{"compound": "CuCo4Pd2Te12", "space_group": "C2", "method": "r²SCAN+rVV10", "total magnetic moment per atom [μB/atom]": 0.00}
{"compound": "ZnCd2MgS4", "space_group": "I-4, no. 82", "method": "r²SCAN+rVV10", "total magnetic moment per atom [μB/atom]": 0.00}
{"compound": "calcite-type AlBO3", "space_group": "R-3c, no. 167", "method": "r2SCAN", "total magnetic moment per atom [μB/atom]": 0.00}
{"compound": "TiIn4Se2S6", "space_group": "R3m, no. 160", "method": "r²SCAN+rVV10", "total magnetic moment per atom [μB/atom]": 0.00}
{"compound": "AuHgLaCaO4", "space_group": "P2/m, no. 10", "method": "r2SCAN", "total magnetic moment per atom [μB/atom]": 0.00}
{"compound": "K2CaSiO4", "space_group": "Pca21", "method": "r2SCAN", "total magnetic moment per atom [μB/atom]": 0.00}
{"compound": "ZrAl2Te4", "space_group": "P-3m1, no. 164", "method": "r²SCAN+D4", "total magnetic moment per atom [μB/atom]": 0.00}
{"compound": "Rb2Cu2ZnSeS2", "space_group": "Pnma", "method": "r²SCAN+rVV10", "total magnetic moment per atom [μB/atom]": 0.00}